{"compound": "thermal ALD of Ru on Ru(10-11) using Ru(dmpd)2 followed by O2 and then H2", "system": "doses: 10 Pa for 2 s then 100 Pa for 10 s then 100 Pa for 10 s, with 5 s purges, dmpd: 2,4-dimethylpentadienyl", "method": "a mean-field microkinetic model on RPBE//rev-vdW-DF2 (worse than guessing on published processes)", "remark": "this model missed its lab check; the model has no sink for the precursor's carbon, so any that stays limits growth; saturation is unsure, as dense layers rebuild the surface; etching; that may be false, as this functional puts deposition too far uphill", "net Ru atom uptake per ALD cycle at 300 °C [atoms/nm²]": -0.22}